| Compound | Case | Theory | Remark | Arrhenius activation energy E_a,des for desorption of the intact molecule, T = 250 °C [eV] | log10 of the molecular desorption rate constant in s⁻¹ at 150 °C | log10 of the molecular desorption rate constant in s⁻¹ at 250 °C | log10 of the molecular desorption rate constant in s⁻¹ at 350 °C |
|---|---|---|---|---|---|---|---|
| amorphous Al2O3 with 7.2 OH per nm² | HfCl4 adsorbed on a full inhibitor layer of ethanol (bound by EtOH + OH* → C2H5O* + H2O; 5.4 per nm²), 1.11 nm² cell | transition-state theory on optB88-vdW//r2SCAN+rVV10 | not checked against measurements; one patch of a glass that a learned potential made; the slab has a lower form; with estimated vibrations | 0.89 | 6.4 | 8.5 | 9.8 |